crystal; symmetry; theory; result
europium magnesium hydride Eu4Mg3H14; P-62m, no. 189; DFT-r2SCAN; magnetic moment per atom 1.33 Bohr magnetons per atom
intermetallic Ca6Au5Zn; Immm, no. 71; DFT-r2SCAN; "absorption cross section per unit volume of a small sphere in water from 400 to 700 nm 42 μm²/μm³; absorption cross section per unit volume of a small sphere in water from 700 to 1350 nm 3.8 μm²/μm³"
SrAu2Ge; Cmcm; DFT-r2SCAN; "interband ε_2 at 3 eV 15; interband ε_2 at 5 eV 4.9"
C9H12Cl2N4; P-1, no. 2; r²SCAN+rVV10; "n(Cl 3p) per atom summed over filled states 5.4; DOS-weighted average of E − E_VBM over occupied Cl 3p states -1.70 eV"